| crystal | space group | case | theory | remark | atomic volume [Å^3/atom] |
|---|---|---|---|---|---|
| LaCoPtSi2 | P4/nmm | AFM stacking of FM (100) layers | LDA | doubtful | 16 |
| CeNiSi | I41md | - | HSE06 | - | 18 |
| MnFeIr2Co2In2 | P-4m2 | P-4m2 ordering, 33% unlike pairs | PBEsol | - | 14 |
| CrMn2 | Fd-3m | - | vdW-DF3-opt1 | - | 11 |